First-principles data

When Be2BPN4 (P21/c) is calculated with r2SCAN, the enthalpy of formation is -1.13 eV/atom.